Calculated properties

[HSE06] La3ZnIn2 [P-3m1], (11-20) surface, 8.1 Å film: near-Fermi-level density of states (DOS, window half-width ≈ 0.2 eV) = 0.797 states/eV per atom
[r2SCAN] Hf2VCN2 [P3m1]: near-Fermi-level density of states (DOS, window half-width ≈ 0.2 eV) = 0.369 states/eV per atom